Relaxed structures from a DFT study of one Y atom on free-standing monolayer 1H-MoSe2 with two neighbouring empty Se columns

They can include metastable forms and reference structures, such as a clean host or a free molecule. Learned potentials proposed many of the starting structures, and made any amorphous part.

A slab (Mo27Se50Y, net moment 1 μB), relaxed in r2SCAN+rVV10:
78
Lattice="14.8664 8.5831 0 -14.8664 8.5831 0 0 0 17" pbc="T T F"
Y -0.721 1.083 6.503
Se 4.08 4.302 6.937
Se -9.112 9.997 6.933
Se -5.761 4.313 7.035
Se 7.469 4.325 6.988
Se -2.456 4.357 7.036
Se 2.467 7.117 7.025
Se -10.906 7.154 6.992
Se -7.486 7.168 7.021
Se -4.14 7.188 7.03
Se -0.829 7.183 7.041
Se 5.831 7.176 6.996
Se 9.256 7.223 7.04
Se -5.772 10.04 6.999
Se -2.451 10.045 7.017
Se 0.854 10.014 7.026
Se 4.147 10.024 7.014
Se 7.513 10.039 7.014
Se 11.016 10.048 7.028
Se -4.041 12.929 7.015
Se -0.72 12.929 7.013
Se 2.437 12.93 7.011
Se 5.76 12.891 7.024
Se -2.11 15.845 7.044
Se 0.692 4.168 7.062
Se 2.078 1.272 7.192
Mo 4.082 2.363 8.509
Mo 5.772 5.243 8.617
Mo -9.194 8.123 8.644
Mo -7.46 10.977 8.621
Mo -2.266 2.558 8.744
Mo 2.434 5.181 8.662
Mo -7.449 5.255 8.671
Mo -4.134 5.294 8.702
Mo -0.849 5.291 8.718
Mo -12.697 7.788 8.681
Mo -5.809 8.14 8.666
Mo -2.482 8.149 8.691
Mo 0.837 8.115 8.685
Mo 4.152 8.1 8.654
Mo 7.516 8.126 8.653
Mo 10.975 8.148 8.705
Mo -4.107 11.007 8.66
Mo -0.787 10.988 8.678
Mo 2.49 10.982 8.677
Mo 5.814 10.971 8.666
Mo 9.19 10.978 8.666
Mo -5.711 13.867 8.651
Mo -2.347 13.882 8.676
Mo 0.846 13.949 8.686
Mo 4.073 13.854 8.674
Mo 0.218 2.374 8.816
Mo -0.356 16.315 8.867
Se 4.088 4.192 10.247
Se -9.206 10.034 10.249
Se -5.782 4.296 10.325
Se 7.441 4.311 10.269
Se 2.5 7.112 10.309
Se 5.826 7.141 10.287
Se -10.919 7.208 10.331
Se -7.505 7.188 10.302
Se -4.162 7.209 10.346
Se 9.213 7.2 10.297
Se 0.856 10.021 10.338
Se 4.158 10.008 10.319
Se 7.511 10.026 10.308
Se -5.811 10.061 10.301
Se -2.468 10.065 10.336
Se 10.932 10.06 10.347
Se -4.062 12.922 10.306
Se -0.737 12.931 10.344
Se 2.441 12.937 10.347
Se 5.761 12.887 10.319
Se 0.776 4.226 10.387
Se -2.459 4.369 10.426
Se -0.824 7.213 10.359
Se -2.246 15.759 10.427
Se 0.929 0.57 10.497

A slab (Mo27Se50Y, net moment 1 μB), relaxed in r2SCAN+rVV10:
78
Lattice="14.8664 8.5831 0 -14.8664 8.5831 0 0 0 17" pbc="T T F"
Se -10.84 7.088 6.712
Se 2.656 12.822 6.693
Se -5.674 4.321 6.837
Se 4.078 4.298 6.79
Se 7.404 4.297 6.831
Se 0.743 4.371 6.791
Se -2.412 4.455 6.83
Se -7.468 7.175 6.819
Se 2.489 7.183 6.844
Se 5.833 7.151 6.824
Se -9.16 10.018 6.764
Se -5.811 10.03 6.834
Se 4.231 9.994 6.818
Se 7.6 10.023 6.835
Se -4.202 12.835 6.811
Se 5.903 12.846 6.791
Y -0.635 0.597 6.856
Se -4.115 7.246 6.851
Se 9.179 7.167 6.868
Se -0.817 7.299 6.855
Se 11.127 10.04 6.873
Se -2.426 10.135 6.874
Se 0.861 10.093 6.852
Se -2.409 15.637 6.91
Se 2.105 1.284 6.997
Se -0.704 13.101 6.971
Mo 4.028 2.37 8.353
Mo -12.608 7.517 8.393
Mo -9.206 8.124 8.427
Mo 4.24 13.79 8.446
Mo -2.176 2.722 8.547
Mo 0.37 2.686 8.548
Mo -7.377 5.248 8.465
Mo 2.449 5.248 8.481
Mo 5.744 5.234 8.474
Mo -4.094 5.349 8.516
Mo -0.809 5.418 8.529
Mo -5.818 8.141 8.486
Mo 4.19 8.105 8.479
Mo 7.503 8.108 8.483
Mo -2.47 8.224 8.523
Mo 0.858 8.193 8.508
Mo -7.506 10.959 8.465
Mo -4.163 10.993 8.513
Mo 2.585 10.959 8.48
Mo 5.899 10.962 8.467
Mo 9.279 10.997 8.482
Mo -0.745 11.075 8.527
Mo -5.798 13.807 8.51
Mo 1.298 13.795 8.467
Mo 10.829 8.119 8.556
Mo -2.674 13.739 8.564
Mo -0.61 15.438 8.747
Se 0.39 0.349 9.566
Se 4.053 4.203 10.083
Se -5.714 4.313 10.136
Se 7.368 4.272 10.135
Se 5.822 7.141 10.133
Se -10.911 7.163 10.114
Se -7.518 7.185 10.097
Se 2.517 7.17 10.136
Se -9.255 10.012 10.062
Se -5.859 10.022 10.143
Se 4.242 10.001 10.132
Se 7.585 10.036 10.116
Se 11.025 10.094 10.138
Se 5.886 12.865 10.128
Se -0.665 13.146 10.136
Se 9.11 7.165 10.156
Se -4.149 7.254 10.167
Se -0.804 7.313 10.189
Se -2.439 10.136 10.173
Se 0.902 10.097 10.163
Se -4.247 12.811 10.247
Se 2.687 12.838 10.223
Se 0.779 4.362 10.257
Se -2.41 4.474 10.251
Se -2.581 15.631 10.307
